Ga3AlSeTeS4 (Cm) by r2SCAN -> Te–neighbour distance averaged over the 2 closest atoms 2.516 Å, S–neighbour distance averaged over the 2 closest atoms 2.326 Å
triclinic AlPS₂SeTe (No. 1), 2 + 2 superlattice by r2SCAN -> Te–neighbour distance averaged over the 2 closest atoms 2.536 Å
triclinic Ga₄Se₃Te₃ (No. 1) by HSE06 -> Te–neighbour distance averaged over the 2 closest atoms 2.654 Å
triclinic Cs₃Pd₂RbSe₃Te (No. 1) by r2SCAN (remark: doubtful: two programs disagree under PBEsol) -> Te–neighbour distance averaged over the 2 closest atoms 2.634 Å
triclinic In₂S₃SnTe₂ (No. 1) by PBEsol -> Te–neighbour distance averaged over the 2 closest atoms 2.768 Å
monoclinic As₂O₂SeSr₂Te₂ (No. 12) by r2SCAN -> Te–neighbour distance averaged over the 2 closest atoms 2.881 Å, Se–neighbour distance averaged over the 2 closest atoms 2.835 Å
GaAlTe3 (Cc) by HSE06 -> Te–neighbour distance averaged over the 2 closest atoms 2.628 Å
orthorhombic Al₂Na₂Po₃Te (No. 42) by r2SCAN -> Te–neighbour distance averaged over the 2 closest atoms 2.655 Å